Simulation summary

r²SCAN+rVV10 gives ordered AlP0.25As0.25Sb0.5 (space group R3m, rhombohedral) (strained +2.4% in shear between [1-100] and [11-20]) a calculated smallest direct gap of 0.812 eV.